DFT results

Compound	Space group	System	Theory	Electronic density of states near the Fermi level (within about 0.4 eV) [states/eV per atom]
In4Al2N5As	Cm	Zn substituting for Al (4-fold site), 1 in 6	HISS	0.023